At the ωB97X-D3(BJ) level, the transition state for the gas-phase protolysis reaction IrF5I + HI → IrF4I2 + HF (quartet path, step 1 of 2) shows an imaginary frequency ν‡ (absolute value) of 154 cm^-1, an internuclear distance R(F–I) of the additional bond between the two reactant fragments of 2.32 Å, a MBO(F–I) for the additional bond between reactants 1 and 2 of 0.41, an overall charge on the first reactant's atoms by Hirshfeld (stockholder) partitioning of -0.53 e and a net spin population (α − β) on the first reactant moiety of 2.27.
At the ωB97X-D3(BJ) level, the transition state of the gas-phase silylation HfF4 + SiHCl3 → Hf(SiCl3)F3 + HF (singlet path) shows an imaginary frequency ν‡ (absolute value) of 264 cm^-1, an internuclear distance R(Hf–Cl) of the additional bond between the two reactant fragments of 2.73 Å, a MBO(Hf–Cl) for the additional bond between reactants 1 and 2 of 0.34 and an overall charge on the first reactant's atoms by Hirshfeld (stockholder) partitioning of -0.11 e.
At the ωB97X-D3(BJ) level, the TiH3Cl + SiH4 → TiH4 + SiH3Cl ligand-exchange transition state in the gas phase (singlet-state reaction) shows an imaginary frequency ν‡ (absolute value) of 197 cm^-1, an internuclear distance R(Ti–Si) of the additional bond between the two reactant fragments of 2.60 Å, a MBO(Ti–Si) for the additional bond between reactants 1 and 2 of 0.39, an internuclear distance R(Ti–H) of the additional bond between the two reactant fragments of 2.13 Å, a MBO(Ti–H) for the additional bond between reactants 1 and 2 of 0.17 and an overall charge on the first reactant's atoms by Hirshfeld (stockholder) partitioning of -0.07 e.
At the ωB97X-V level, the WHBr4 + SiH4 → WH2Br3 + SiH3Br ligand-exchange transition state in the gas phase (via the spin-doublet route) shows an imaginary frequency ν‡ (absolute value) of 201 cm^-1, an internuclear distance R(W–Si) of the additional bond between the two reactant fragments of 3.13 Å, a MBO(W–Si) for the additional bond between reactants 1 and 2 of 0.23, an overall charge on the first reactant's atoms by Hirshfeld (stockholder) partitioning of -0.05 e and a net spin population (α − β) on the first reactant moiety of 0.99.
According to ωB97X-V, the transition state of the gas-phase ligand exchange Ru(acac)2(CO)2 + Al(CH3)2Cl → Ru(acac)Cl(CO)2 + Al(acac)(CH3)2 (singlet path, step 1 of 2; acac: acetylacetonate) has an imaginary frequency ν‡ (absolute value) of 83 cm^-1 and an overall charge on the first reactant's atoms by Hirshfeld (stockholder) partitioning of 0.30 e.
At the B3LYP-D4/C-PCM level, the first transition state for H2O2 with an intact O-O bond cleaving the Hf-O linkage of Hf(OH)3-OHf(OH)3, a HfO2 cluster model, in aqueous solution (3 further explicit waters, etchant at 1 mol/L, a path on which the metal first binds the new group; at this point: Hf-O forms) shows an imaginary frequency (absolute value) of 178 cm^-1 and a length of the forming Hf–O bond of 2.690 Å.
At the ωB97X-D3(BJ) level, the transition state for the abstraction channel leading to ReF5 + CH3F in the gas-phase reaction of ReF6 with CH3 (on the triplet surface) shows an imaginary frequency ν‡ (absolute value) of 425 cm^-1, an internuclear distance R(Re–C) of the additional bond between the two reactant fragments of 3.60 Å, a MBO(Re–C) for the additional bond between reactants 1 and 2 of 0.25, an overall charge on the first reactant's atoms by Hirshfeld (stockholder) partitioning of -0.18 e and a net spin population (α − β) on the first reactant moiety of 1.30.
According to ωB97X-D3(BJ), the transition state of the gas-phase oxidative addition Ru(C2H5)Cp(CO) + HF → RuH(C2H5)CpF(CO) (singlet-state reaction) has an imaginary frequency ν‡ (absolute value) of 1039 cm^-1 and an overall charge on the first reactant's atoms by Hirshfeld (stockholder) partitioning of 0.22 e.
At the B3LYP-D4/C-PCM level, the first transition state in the aqueous cleavage of the Sc-O bond of ScF2(H2O)-OSc(OH)2(H2O) (a cluster model of Sc2O3) by HF (3 further explicit waters, etchant at 1 mol/L, a path on which the metal first binds the new group; at this point: Sc-F forms) shows an imaginary frequency (absolute value) of 126 cm^-1 and an angle of the bond being formed to the leaving-group bond of 76 °.
According to ωB97X-D3(BJ), the transition state of the gas-phase protolysis Mo(CH2CHCH2)4 + CH3OH → Mo(CH2CHCH2)3(CH3O) + CH3CHCH2 (singlet path) has an imaginary frequency ν‡ (absolute value) of 1192 cm^-1 and an overall charge on the first reactant's atoms by Hirshfeld (stockholder) partitioning of 0.05 e.
At the ωB97X-D3(BJ) level, the transition state of the gas-phase protolysis Rh(C2H4)2Cp + CH3SH → Rh(C2H4)2(CH3S) + CpH (singlet-state reaction) shows an imaginary frequency ν‡ (absolute value) of 1035 cm^-1 and an overall charge on the first reactant's atoms by Hirshfeld (stockholder) partitioning of 0.02 e.
At the ωB97X-D3(BJ) level, the transition state of the gas-phase abstraction Pt(CH3)3Cp + CH3 → Pt(CH2)(CH3)2Cp + CH4 (via the spin-doublet route) shows an imaginary frequency ν‡ (absolute value) of 1799 cm^-1, an overall charge on the first reactant's atoms by Hirshfeld (stockholder) partitioning of 0.04 e and a net spin population (α − β) on the first reactant moiety of 0.49.